Co4Cu5Ni (#10)
functional: PBEsol+DMFT
max. long-lived d moment (PM state): 1.253 μ_B
largest instantaneous d-shell magnetic moment: 1.709 μ_B
quasiparticle mass renormalization: 3.795

Ru4Cu (I4/m), +3.6% shear strain between [100] and [001]
functional: r²SCAN
mean nearest-neighbour (NN) spacing: 2.593 Å
shortest Cu–neighbor distance in the first coordination shell: 2.572 Å
longest center-to-vertex distance in the Cu coordination polyhedron: 2.724 Å

orthorhombic lead(II) oxide
functional: rev-vdW-DF2
strong optical absorption onset E_onset at 10 μm⁻¹: 2.571 eV
589 nm reflectivity: 27.63 %
real part of the complex refractive index at 589 nm: 3.216
extinction coefficient at 589 nm: 0.027
real part of the complex refractive index at 193 nm: 1.723
extinction coefficient at 193 nm: 1.649
experimental value: refractive index = 2.51 (massicot, at 589 nm)

Pt2CuAl (#10), +1% uniaxial strain along [001]
functional: r²SCAN
longest center-to-vertex distance in the Pt coordination polyhedron: 2.847 Å
average strain perpendicular to the loading direction: -0.378 %

AgAl5 (#164)
functional: EAM (force field)
c44: 25.50 GPa
ν_VRH: 0.357
polycrystalline longitudinal elastic wave velocity v_l: 5.541 km s⁻¹
aggregate shear-wave velocity V_S: 2.615 km s⁻¹
elastic Debye temperature θ_D: 343.3 K

ZrCo2Ge3 (#139)
functional: r²SCAN
calculated band gap: 0.00 eV

Y4SnPTe2 (#74), C2/m order with 62% unlike pairs
functional: r2SCAN+SOC
remark: doubtful: it includes the strain energy of another functional's geometry
E_form: -1.46 eV atom⁻¹

Hf3TaAu8 (Immm)
functional: SevenNet-0 (machine-learned potential)
E_form: -0.41 eV atom⁻¹

Si2CGe (#26), -1.5% biaxial strain in the (100) plane
functional: GFN1-xTB (tight binding)
remark: doubtful: so small a gap may close between the k-points
calculated band gap: 0.05 eV

UNi2P2 (P4/nmm)
functional: MACE-MPA-0 (machine-learned potential)
c44: 78.86 GPa
ν_VRH: 0.330
polycrystalline longitudinal elastic wave velocity v_l: 4.791 km s⁻¹
aggregate shear-wave velocity V_S: 2.412 km s⁻¹
elastic Debye temperature θ_D: 331.7 K

RuCo2GeSi2 (#38)
functional: PET-OMat-S (machine-learned potential)
mean atomic volume: 12.1 Å3/atom

Ru2BiO6 (#162), +1% biaxial strain in the (0001) plane
functional: GGA-PBEsol
strain energy per atom: 1.539 meV per atom
direction-averaged in-plane stress σ_ip (positive for tension): 2.086 GPa

AmOBr (americium oxybromide), 2D form, +2.25% biaxial strain in its plane
functional: LDA+U+SOC
magnetic moment per atom: 1.87 μB/atom

WVS2Te2 (P-6m2), no spin
functional: GGA-PBEsol
mean density of states in a window of roughly ±0.4 eV centred on E_F: 0.727 states/eV per atom

CaVO2 (C2/m)
functional: r²SCAN
E_form: -2.68 eV atom⁻¹

Cu4Ag3Sn3 (#156)
functional: OFR2
589 nm reflectivity: 81.42 %
real part of the complex refractive index at 589 nm: 1.094
extinction coefficient at 589 nm: 4.378
real part of the complex refractive index at 193 nm: 0.795
extinction coefficient at 193 nm: 1.664

MgSiS3 (C2/c)
functional: r²SCAN
a-axis lattice constant: 11.87 Å
b lattice parameter: 11.11 Å
cell length c: 6.204 Å
D_calc: 2.477 g/cc
mean nearest-neighbour (NN) spacing: 2.189 Å
angle between the a and c axes of the conventional cell: 103.2 deg

CuV3O8 (C2/m)
functional: HSE06
remark: doubtful
calculated lowest direct band-gap energy E_dir: 2.618 eV
max. atomic spin moment m_s: 0.958 μ_B

WCo5PtAl (#38)
functional: GGA-PBEsol
D_calc: 12.41 g/cc
mean nearest-neighbour (NN) spacing: 2.490 Å
a-axis lattice constant: 4.055 Å
b lattice parameter: 5.261 Å
cell length c: 8.792 Å
mean W-site bond distance (CN = 12): 2.557 Å

CFN (#107)
functional: PET-MAD-S 1.6+D3(BJ) (machine-learned potential)
E_form: -0.15 eV atom⁻¹

PdCuAsO (#129)
functional: PET-OMAD-S (machine-learned potential)
mean atomic volume: 16.3 Å3/atom

FeTi2Si2 (Immm)
functional: PBEsol+DMFT
max. long-lived d moment (PM state): 0.337 μ_B
largest instantaneous d-shell magnetic moment: 1.750 μ_B
quasiparticle mass renormalization: 1.319

La2PdAs2 (#194), at 1.5 GPa
functional: HSE06
mean density of states in a window of roughly ±0.2 eV centred on E_F: 0.114 states/eV per atom

AlO (aluminum monoxide) (#44), -3% biaxial strain in the (010) plane
functional: HSE06
a-axis lattice constant: 2.864 Å
b lattice parameter: 8.482 Å
cell length c: 4.625 Å
D_calc: 2.540 g/cc
mean nearest-neighbour (NN) spacing: 1.786 Å
shortest Al–neighbor distance in the first coordination shell: 1.786 Å

SrAuAs (#187)
functional: GGA-PBEsol
mean atomic volume: 24.4 Å3/atom

VMn3Se6 (R-3), +0.8% biaxial strain in the (0001) plane
functional: PBEsol+DMFT
max. long-lived d moment (PM state): 4.108 μ_B
largest instantaneous d-shell magnetic moment: 4.205 μ_B

Y2AuZn3 (#99)
functional: HSE06
E_form: -0.38 eV atom⁻¹

BaMn2Al2 (#139)
functional: PBEsol+SOC
mean density of states in a window of roughly ±0.2 eV centred on E_F: 1.322 states/eV per atom
max. atomic spin moment m_s: 3.291 μ_B
largest single-atom μ_orb (magnitude): 0.007 μ_B

Pb2BiTaO6 (C2/m), -2% biaxial strain in the (100) plane
functional: rev-vdW-DF2
hole eff. mass (directional harmonic avg.): 0.516 m_0
strain energy per atom: 9.221 meV per atom
direction-averaged in-plane stress σ_ip (positive for tension): -5.063 GPa

Ag2AuSn (P3m1)
functional: LAK
mean density of states in a window of roughly ±0.2 eV centred on E_F: 0.305 states/eV per atom

Pd4Pt3 (#44)
functional: r²SCAN
mean density of states in a window of roughly ±0.2 eV centred on E_F: 1.811 states/eV per atom

Ta2Co2AlSb (I-42d)
functional: LDA+U
calculated band gap: 0.75 eV